Simulation summary

* CsLi(N3)2 (P21/m): r2SCAN+rVV10 magnetization M 0.0 Bohr magnetons per atom